Calculated properties

CdLi in P4/mmm, #123 by MACE-MPA-0 (machine-learned potential) (remark: doubtful: the cell and its end members may not have kept one structure) → alloy formation energy referenced to the Fm-3m phases of lithium and cadmium -266.2 meV per atom